Computed values

MACE-MPA-0 (machine-learned potential) gives cubic Ga-Al compound GaAl [Pm-3m] an energy relative to the Aem2 structure of -6.730 meV/atom.